With r2SCAN+rVV10, we obtain for H2 adsorbed on a full inhibitor layer of isopropanol (bound by iPrOH → C3H7O* + ½ H2; 3.4 per nm²) on bare Cu(111) (1.48 nm² cell) (remark: this method missed its lab check on layers' densities and losses) a molecular adsorption energy, E(surface + molecule) − E(surface) − E(molecule) of -0.07 eV.

Calculations on HfCl4 adsorbed on a full inhibitor layer of (dimethylamino)trimethylsilane (bound by SiMe3(NMe2) → SiC5H14N* + ½ H2; 1.9 per nm²), less one molecule per cell, on clean distorted cubic-phase TaN(100) (1.54 nm² supercell) with rev-vdW-DF2//r2SCAN+rVV10 (remark: not checked against measurements; its electronic state is in doubt; the ideal slab's distortion is peculiar to this cell) yield a molecular adsorption energy, E(surface + molecule) − E(surface) − E(molecule) of -2.75 eV.